BLYP run on corundum-type Ti2O3 (R-3c), (10-11) surface, 8.3 Å film finished: work function = 3.02 eV [experiment: Ti2O3 (R-3c): work function 3.9 eV (single crystal, (10-12) face, UHV cleaved)]
r2SCAN run on Fe4Co (C2/m, #12), (100) slab, 6.9 Å film (remark: doubtful) finished: work function = 4.55 eV